We ran HSE on TiMnTe8 [P422] (remark: doubtful: it includes the strain energy of another functional's geometry) and found that its energy of mixing from TiTe4 and MnTe4 in the P4/mcc structure is 14.15 meV/atom.